Q: What does PBE0-D3(BJ)//ωB97X-D3(BJ) give for gaseous Te(OH)(OtBu) (name: (tert-butoxo)(hydroxo)tellurium) (remark: not checked against measurements)?
A: The vertical ionisation energy (VIE) is 7.99 eV, the adiabatic ionization energy is 7.70 eV, the adiabatic electron affinity is 1.11 eV and the E(neutral) − E(anion) at the anion's equilibrium geometry is 2.62 eV.

Q: What does RPBE + harmonic transition-state theory on rescaled r²SCAN geometries and vibrations give for Ar hopping between interstitial positions in tetragonal TiAl3 (#139) (at rest Ar takes a site of Al and pushes that atom out, in the fastest direction, within the (001) plane) (remark: not checked against measurements; the lowest interstitial has a host atom off its site, which may take a high barrier to reach; in the undisturbed crystal it would dissolve less, bind to vacancies much more strongly and perhaps move faster; one saddle of the network is mostly a move of host atoms, with an assumed prefactor; most of the impurity would be trapped at vacancies, so a measured diffusivity would be lower; reaching this path from the most stable site may cost more)?
A: The log₁₀[D(100 °C)/(m² s⁻¹)] is -24.4, the log₁₀[D(400 °C)/(m² s⁻¹)] is -16.6, the log₁₀[D(800 °C)/(m² s⁻¹)] is -12.9, the effective activation energy of diffusivity, −kB d(ln D)/d(1/T), at 400 °C is 1.30 eV and the log₁₀[D₀/(m² s⁻¹)] at 400 °C is -6.8.

Task: estimate the HSE06-D3(BJ)//r²SCAN+rVV10 result for the etch step (*O)3SiF + H(g) → (*O)2SiHF + *O• (H• breaking the Si-O back bond, from the Si side) on α-cristobalite SiO2(101) with a surface F concentration of 4.9 × 10¹⁴ atoms/cm² (1.63 nm² cell) (remark: not checked against measurements).
Answer: reactant adsorption energy (negative if bound) -0.04 eV

Q: What does optB88-vdW//rev-vdW-DF2 give for the reaction Ti(CH3)Cl3* → Ti(CH3)Cl2* + Cl* on Si-terminated C49-TiSi2(021) (axes a < c < b) (remark: the same calculation in rev-vdW-DF2 missed its lab check; an adsorbed state has a lower form, perhaps behind a barrier; DFT didn't follow the whole path)?
A: The intrinsic activation energy of the surface step, from the adsorbed reactant is 0.14 eV.

Q: What does optB88-vdW//rev-vdW-DF2 give for the reaction Ru(Me-amd)2(CO)2* → Ru(Me-amd)2(CO)* + CO* on Ru(10-15) precovered with 5.9 Al per nm² (1.69 nm² cell, Me-amd: N,N'-dimethylacetamidinate) (remark: the same calculation in rev-vdW-DF2 missed its lab check on clean surfaces' barriers; only an estimate, as no saddle converged; it binds differently on the clean surface; further bonds break past the saddle)?
A: The transition-state destabilization relative to the clean surface, both energies referenced to the gas (positive = less stable) is 1.20 eV.

Q: What does RPBE give for cubic CoFe (#221) (in shear on (110) along [001], other stresses relaxed) (remark: past the first instability in PBEsol)?
A: The true shear stress τ at γ = 21% is 17.0 GPa, the true shear stress τ at γ = 24.5% is 17.5 GPa, the true shear stress τ at γ = 28% is 17.3 GPa and the true shear stress τ at γ = 31.5% is 16.7 GPa.

Q: What does rev-vdW-DF2 give for an ordered monolayer of the alcohol C10H5F17O (R-OH → RO* + H*, R = 1H,1H,2H,2H-perfluorodecyl, H* on a surface anion) on bare tetragonal SrTiO3(001), TiO2-ended (3.3 molecules per nm², 1 per cell)?
A: The n(gauche) for the tail bonds is 0 per cell, the average number of molecule–surface bonds is 1 per molecule and the bond distance between the adsorbate O and the surface Ti is 1.83 Å.

Task: estimate the HSE06 on r²SCAN geometries result for GaAs (F-43m) with Hg on 3.12% of the Ga sites (6.9×10²⁰ cm⁻³) (periodic array of neutral dopants, at the undoped r2SCAN lattice, no spin-orbit coupling) (remark: not checked against measurements).
Answer: undoped-host L-valley offset EL − Ec 0.411 eV and doping-induced shift of the L valley relative to the conduction band edge 0.016 eV

Q: What does HISS give for N on the O site (NO) in ordered Hf0.5Zr0.5O2 (#7) (on the O site with 2 Hf + 1 Zr neighbours at a mean 2.11 Å, net spin 1 μB at charge +2 and 0 μB at charge +1, in a metastable form at charge +2) (remark: such values missed their lab check)?
A: The lattice relaxation energy in charge state +2, starting from the relaxed structure of charge state +1 is 1.47 eV, the electron–phonon coupling strength (Huang–Rhys factor) in charge state +2, from the geometry of charge state +1 is 38, the effective phonon energy at charge +2, +2/+1 configuration coordinate is 34 meV, the lattice relaxation energy in charge state +1, starting from the relaxed structure of charge state +2 is 1.50 eV, the electron–phonon coupling strength (Huang–Rhys factor) in charge state +1, from the geometry of charge state +2 is 37 and the effective phonon energy at charge +1, +2/+1 configuration coordinate is 36 meV.

Q: What does PBEsol ΔSCF on r²SCAN geometries give for an Al atom (bonded to 4 O at 1.83 to 2.01 Å and 2 Mo at 2.80 to 3.14 Å; 2.4 Å into the amorphous Al2O3 from the electrode's outer plane) in a stack of amorphous Al2O3 sandwiched between two Mo(110) electrodes (remark: atoms' shifts narrowly missed their lab check; one small model of the interface; the stack has a lower, rebuilt form; the oxide's binding energies are probably too high)?
A: The Al 2p BE (vs. EF, calibrated to one measured line) is 74.22 eV.

Task: estimate the r²SCAN ΔSCF result for an O atom (neighbours Ga at 1.88 Å (which has 4 O), Zn at 2.09 Å (4 O), In at 2.21 Å (5 O), Ga at 2.23 Å (5 O); 2.1 Å from the defect) at an O vacancy (charge +2; the missing O was bonded to 1 In and 2 Ga; nearest metals In at 2.0 Å, Ga at 2.3 Å, Ga at 2.5 Å, Ga at 3.5 Å and Ga at 3.7 Å) in a-In–Ga–Zn–O with cation ratio In:Ga:Zn = 2:3:1 (remark: not checked against measurements; a learned potential made the glass; includes a lasting rearrangement of the glass; without the cell's charged background, about 0.2 eV higher per unit of positive charge).
Answer: oxygen 1s core-level binding energy minus its mean value in the film without defects 1.21 eV

Task: estimate the rev-vdW-DF2 result for an ordered monolayer of the carboxylic acid C8H8O2 (R-COOH → RCOO* + H*, R = benzyl, H* on a surface anion) on bare monoclinic HfO2(-111) (4.58 molecules per nm², 2 per cell).
Answer: average number of molecule–surface bonds 1.5 per molecule and average adsorbate–substrate bond length d(O–Hf) 2.17 Å

Task: estimate the hybrid DFT (HSE06) result for Sn on Hf's site in HfSiO4 (I41/amd) (charge -1, spin 1/2, about D2d symmetry, nucleus: Sn with 8 O at 2.20 to 2.40 Å, part of the defect and with the most spin) (remark: this charge is never the stable one; the isotropic part lacks core polarization).
Answer: isotropic ¹¹⁹Sn hyperfine coupling constant A_iso -32791 MHz and anisotropic part (A∥ − a)/2 of the ¹¹⁹Sn hyperfine interaction -7.25 MHz

Q: What does TASK give for an N vacancy near the interface of SiO2 on GaN(1-100) (1.7 Å into the GaN from interface 1, at a site bonded to 4 Ga) (remark: one site in one model; one charge is only metastable; includes a wider rearrangement of the stack; the same calculation in HSE06 missed its lab check)?
A: The energy of the -1/-2 transition level relative to the valence-band edge of GaN is 3.73 eV.

Task: estimate the PBEsol ΔSCF on r²SCAN+rVV10 geometries result for a Cl atom (bonded to Ta) of intact adsorbed TaCl5 on hydroxylated monoclinic ZrO2(-111), with 4.5 bridging OH per nm² (coverage 0.75 per nm²) (remark: not checked against measurements; a bond of the surface opens).
Answer: Cl 2p3/2 core-level shift vs. the mean of the 5 Cl atoms bonded to Ta in gas-phase TaCl5 -3.02 eV

Q: What does RPBE//rev-vdW-DF2 give for the Al(CH3)2Cl* → Al(CH3)Cl* + CH3* step on a mixed Al/Rh-terminated RhAl(110) slab carrying 7.9 co-adsorbed CH3 per nm² beforehand (1.01 nm² cell)?
A: The TS energy vs. gas-phase reactant is 3.94 eV.

Task: estimate the hybrid DFT (HSE06) result for Mg on the B site (MgB) in h-BN (at the measured lattice, charge +1, spin 1, about C3v symmetry, nucleus: B with 3 N at 1.44 Å, 3.75 Å from the atom with the most spin, mean of 6 alike) (remark: in a test radical the isotropic part was over 25% off the all-electron value).
Answer: A(¹¹B) principal value (smallest in magnitude) 0.83 MHz, intermediate-magnitude principal value of the ¹¹B hyperfine tensor 1.05 MHz, ¹¹B hyperfine tensor eigenvalue of largest magnitude 2.38 MHz and core contribution to A_iso(¹¹B) -0.14 MHz

Task: estimate the r²SCAN+rVV10 on rev-vdW-DF2 geometries result for an ordered monolayer of the alcohol C12H26O (R-OH → RO* + ½ H2, R = dodecyl) on clean Cu(100) single-crystal surface (5.26 molecules per nm², 2 per cell) (remark: not checked against measurements).
Answer: energy of reaction per attached molecule starting from the unfunctionalised substrate and the gas (negative if downhill) -1.60 eV and work function of the bare surface 4.66 eV

Task: estimate the RPBE result for Ge at the Σ5 (310)[001] symmetric tilt grain boundary in fcc Rh (one solute atom per 0.91 nm²) (remark: only its sign in r2SCAN was checked against measurements).
Answer: solute-induced change in the work of separation per solute atom in the Rice-Wang model, solute staying where cleavage leaves it (negative = embrittling) -0.76 eV

Task: estimate the r²SCAN+rVV10 result for Bi_4 cluster on the bare buckled-dimer Ge(100) surface in its p(2×2) cell (lowest form found, unreacted with the surface) (remark: this method missed its lab check; may include a change of the surface itself).
Answer: cluster binding energy per atom vs. separated adatoms on the surface (positive = bound) 0.58 eV and energy to remove one atom from the cluster as an isolated adatom 1.05 eV

Q: What does DFT (r2SCAN) give for amorphous Zr2Al2O7 with one added Co atom (charge +2, mean over cells' lowest sites) (remark: a learned potential made the glass)?
A: The net atomic charge of Co from Bader analysis is 1.32 e and the net spin magnetization is 3 μB.

Task: estimate the HSE06-D3(BJ)//r²SCAN+rVV10 result for the reaction Mg* + 2 Cl* + 2 Hacnac(g) → Mg vacancy + Mg(acnac)2(g) + 2 HCl(g) (acnac = 4-iminopent-2-en-2-olate) at a top Mg atom (originally bonded to 5 Cl) on (10-14) surface of MgCl2 (1.56 nm² cell) (remark: r2SCAN+rVV10 missed its lab check on which materials etch).
Answer: overall reaction energy per atom removed 2.99 eV

Q: What does optB88-vdW//rev-vdW-DF2 give for Al(MeCp)(CH3)2 adsorbed on Al-terminated D023-ZrAl3(110) (remark: the same calculation in rev-vdW-DF2 missed its lab check on binding energies; some starts fell apart, so it may be short-lived)?
A: The Gibbs adsorption energy within the harmonic approximation at 200 °C and 10 Pa is -0.03 eV, the Gibbs adsorption energy within the harmonic approximation at 300 °C and 10 Pa is 0.28 eV and the Gibbs adsorption energy within the harmonic approximation at 400 °C and 10 Pa is 0.59 eV.

Q: What does r²SCAN+rVV10 give for W(NtBu)2(NMe2)2 adsorbed on bare β-Ga2O3(010) (coverage 0.49 per nm², intact) (remark: the surface is metastable, as it has a lower form)?
A: The q_ads (Bader, net) is 0.34 e and the vacuum level shift upon adsorption is -1.18 eV.